{"formula": "Ba2IrZnN", "sg": "P4/mmm", "case": "+2% strain applied along the [110] axis", "xc": "HISS", "mean density of states in a window of roughly ±0.2 eV centred on EF [states/eV per atom]": 0.423, "strain energy Es [meV atom⁻¹]": 0.967, "uniaxial stress (tension positive) [GPa]": 0.734}
{"formula": "Ti6O", "sg": "P-31m", "xc": "DFT (LDA)", "mean density of states in a window of roughly ±0.2 eV centred on EF [states/eV per atom]": 0.809}
{"formula": "Mg3CdS4", "sg": "P-43m", "xc": "DFT-HSE06", "theoretical VBM–CBM gap [eV]": 3.76}
{"formula": "BeHg4S3Te2", "sg": "R3m", "xc": "DFT-PBEsol", "frequency of the lowest Γ-point optical mode (negative values denote imaginary frequencies) [cm^-1]": 18.83}
{"formula": "Rb2LiAlF6", "sg": "Fm-3m", "xc": "HSE12", "theoretical direct band gap [eV]": 10.61}
{"formula": "NaAg3HfS4", "sg": "P-43m", "xc": "r2SCAN+D3(BJ)", "εs": 6.6}
{"formula": "MAX-phase Ta2GaC", "case": "+2.4% (0001) biaxial strain", "xc": "MS-PBEl", "theoretical VBM–CBM gap [eV]": 0.00}
{"formula": "Cs2PbSe2O8", "sg": "R-3m", "xc": "DFT-PBEsol", "electron band mass [m0]": 0.64}
{"formula": "Zr3C2P", "sg": "P63/mmc", "xc": "DFT-PBEsol", "mean density of states in a window of roughly ±0.4 eV centred on EF [states/eV per atom]": 0.298, "modulus of rigidity (Hill average) [GPa]": 132.7, "Hill-averaged Young's modulus [GPa]": 326.0, "C11 [GPa]": 342.3, "C12 [GPa]": 113.8, "C13 [GPa]": 128.9}
{"formula": "CsKLi2ZrTe4", "sg": "P2", "case": "on the lattice of CsKLi2ZrSe4", "xc": "r2SCAN+SOC", "theoretical direct band gap [eV]": 1.677}
{"formula": "AuCN", "sg": "P6mm", "xc": "DFT-r2SCAN", "theoretical VBM–CBM gap [eV]": 1.82}
{"formula": "wurtzite GaAs", "case": "-0.5% (11-20) biaxial strain", "observed": "unstrained GaAs (zincblende, F-43m): band gap 1.42 eV (298 K)", "xc": "DFT-HSE06", "theoretical VBM–CBM gap [eV]": 1.43}
{"formula": "Rb4Br3I", "sg": "Cmmm", "xc": "DFT-PBEsol", "atomic volume [Å^3/atom]": 42.2}
{"formula": "KCd2InTeSe3", "sg": "Cm", "xc": "r2SCAN+D3(BJ)-ATM", "remark": "doubtful: the cell and its end members may not have kept one structure", "E_mix (ref. KCd2InSe4 and KCd2InTe4, both I-42m) [meV atom⁻¹]": -3.349}
{"formula": "Sr2GeO4", "sg": "I4/mmm", "xc": "DFT-PBEsol", "formation energy per atom [eV/atom]": -2.54}
{"formula": "ScInSe2", "sg": "P63/mmc", "xc": "vdW-DF-cx", "atomic volume [Å^3/atom]": 24.5}
{"formula": "NiO2", "sg": "R-3m", "xc": "MACE-MPA-0+D3(BJ) (machine-learned potential)", "frequency of the lowest Γ-point optical mode (negative values denote imaginary frequencies) [cm^-1]": 438.5}
{"formula": "Mg2Hg2ZnS5", "sg": "R3m", "xc": "DFT-PBEsol", "atomic volume [Å^3/atom]": 23.0}
{"formula": "V2Cr3", "sg": "I4/mmm", "case": "-0.5% biaxial strain in the (110) plane", "xc": "MACE-MPA-0 (machine-learned potential)", "strain energy Es [meV atom⁻¹]": 0.701, "avg. in-plane stress (+ = tension) [GPa]": -1.829}
{"formula": "PtCu2Al", "sg": "F-43m", "xc": "DFT-r2SCAN", "formation energy per atom [eV/atom]": -0.49}
{"formula": "La2PtMgN", "sg": "P4/mmm", "xc": "MS-B86bl", "formation energy per atom [eV/atom]": -0.84}
{"formula": "antifluorite Ca2Si", "xc": "DFT-r2SCAN", "mean κ_lat (T = 300 K) [W/m·K]": 9.026, "mean κ_lat of the monoisotopic crystal at T = 300 K [W/m·K]": 9.253}
{"formula": "MgCd2SeSTe", "sg": "Cm", "case": "+2% biaxial strain in the (001) plane", "xc": "DFT-r2SCAN", "strain energy Es [meV atom⁻¹]": 3.974, "avg. in-plane stress (+ = tension) [GPa]": 1.101}
{"formula": "MgScNi4", "sg": "F-43m", "xc": "DFT-r2SCAN", "lattice parameter a [angstrom]": 6.786, "ρ [g/cc]": 6.462, "mean distance to the closest neighbouring atom [angstrom]": 2.528, "mean separation ⟨d⟩ between nickel and its 6 closest neighbors [angstrom]": 2.399}